Computed values

Crystal; System; Theory; Remark; Result
the reaction N2O* → NO* + N* on Ir(111) precovered with 1.9 hfac per nm²; 1.61 nm² cell, hfac: hexafluoroacetylacetonate; RPBE//rev-vdW-DF2; "the barrier may be far too high, as the top wasn't joined to the reactant; no saddle, as the path falls straight to the products; the reactant is unbound in this method, so this means little; the top lies below the separated reactants or products"; activation energy along the proposed path, from the adsorbed reactant -0.16 eV
reaction MoO2(acac)2* → MoO(acac)2* + O* on Mo(321) precovered with 7.8 O per nm²; 1.67 nm² cell, acac: acetylacetonate; RPBE//rev-vdW-DF2; "the barrier may be far too high, as the top wasn't joined to the reactant; no saddle, as the path falls straight to the products"; "activation energy along the proposed path, from the adsorbed reactant 1.29 eV; maximum energy along the proposed reaction path, relative to the gas-phase reactant 0.46 eV"
elementary step Al(C2H5)2(acac)(ads) → Al(C2H5)2(ads) + acac(ads) on Ni2Al3(10-11) with Al termination; acac: acetylacetonate; RPBE//rev-vdW-DF2; no saddle was found on the path; "activation energy along the proposed path, from the adsorbed reactant 0.89 eV; maximum energy along the proposed reaction path, relative to the gas-phase reactant 0.09 eV"
SiH3N(CH3)2* dissociation into SiH2N(CH3)2* + H* on ScSi(010) (Sc/Si termination, c < a < b setting); -; r2SCAN+rVV10//rev-vdW-DF2; "the same calculation in rev-vdW-DF2 missed its lab check; no saddle, as the path falls straight to the products"; "activation energy along the proposed path, from the adsorbed reactant 0.19 eV; maximum energy along the proposed reaction path, relative to the gas-phase reactant -1.66 eV"
splitting of surface-bound AlH into adsorbed aluminum and hydrogen atoms on Pt(111); -; optB88-vdW//rev-vdW-DF2; "the same calculation in rev-vdW-DF2 missed its lab check; no saddle, as the path falls straight to the products"; activation energy along the proposed path, from the adsorbed reactant 0.30 eV
dissociation of adsorbed Al(CH3CH(CH2)CH3)3 into Al(CH3CH(CH2)CH3)2* plus CH3CH(CH2)CH3* on mixed Al/Ni-terminated NiAl(110) preloaded with 7.3 CO per square nanometre; 1.64 nm² cell; optB88-vdW//rev-vdW-DF2; "the same calculation in rev-vdW-DF2 missed its lab check on clean surfaces' barriers; it may split as it lands; the barrier may be far too high, as the top wasn't joined to the reactant; no saddle, as the path falls straight to the products"; activation energy along the proposed path, from the adsorbed reactant 0.73 eV
surface reaction Al(CH3)2Cl_ads → Al(CH3)2_ads + Cl_ads on RuAl(110), Al/Ru termination; -; rev-vdW-DF2; "this method missed its lab check; it probably has a faster way to split; no saddle, as the path falls straight to the products; the top lies below the separated reactants or products"; "activation energy along the proposed path, from the adsorbed reactant -0.04 eV; maximum energy along the proposed reaction path, relative to the gas-phase reactant -1.98 eV"
Al(C2H5)3* → Al(C2H5)2* + C2H5* on Al/Co-terminated CoAl(110) with 17.6 Co/nm² preadsorbed; 0.91 nm² cell; r2SCAN+rVV10//rev-vdW-DF2; "the same calculation in rev-vdW-DF2 missed its lab check on clean surfaces' barriers; the energy of spin polarization is rev-vdW-DF2's; an adsorbed state may be short-lived; it may split as it lands; the barrier may be far too high, as the path may not begin at the reactant's lowest pose; the barrier may be far too high, as the top wasn't joined to the reactant; the barrier may be too low, as DFT didn't follow the whole path; no saddle, as the path falls straight to the products; the slab's lower magnetic state isn't used"; activation energy along the proposed path, from the adsorbed reactant 0.37 eV
decomposition of chemisorbed or physisorbed SiCl2CH3 to surface-bound SiClCH3 and Cl on Si/Ti-terminated Ti5Si3(0001); -; rev-vdW-DF2; "this method missed its lab check; the program warned about an electronic state; no saddle was found on the path"; activation energy along the proposed path, from the adsorbed reactant 0.64 eV
reaction Cu(P(CH3)3)(acac)* → Cu(P(CH3)3)* + acac* on Al/Cu-terminated θ-CuAl2(101); acac: acetylacetonate; optB88-vdW//rev-vdW-DF2; "the same calculation in rev-vdW-DF2 missed its lab check; no saddle, as the path falls straight to the products"; "activation energy along the proposed path, from the adsorbed reactant 0.07 eV; maximum energy along the proposed reaction path, relative to the gas-phase reactant -2.79 eV"
MoP(PF3)3(ad) → Mo(PF3)3(ad) + P(ad) on β-Mo2N(001) (Mo/N-terminated); -; r2SCAN+rVV10//rev-vdW-DF2; "the same calculation in rev-vdW-DF2 missed its lab check; the program warned about an electronic state; no saddle was found on the path"; activation energy along the proposed path, from the adsorbed reactant 0.14 eV
elementary step CH3C(CH2)(CH3)N* → CH3C(CH2)CH3* + N* on the N-precovered (14.8 per nm²) Si-terminated Mo3Si(110) surface; 1.35 nm² cell; RPBE//rev-vdW-DF2; "the surface itself rearranges; the layer rearranges into a lower form than its reference; the layer has a lower arrangement that the search missed; counts from the reactant's rearranged layer; the top may be too high, as its layer is in a higher form than the reactant's; may include a further rebuilding of the surface; no saddle, and the path may rise further"; "activation energy along the proposed path, from the adsorbed reactant 1.50 eV; maximum energy along the proposed path relative to the separately adsorbed products 0.24 eV"